Task: estimate the DFT (r2SCAN) result for a Σ27(115) boundary in copper.
Answer: boundary energy 0.805 J/m², excess volume 0.174 Å and specific resistance 0.0819 fΩ m²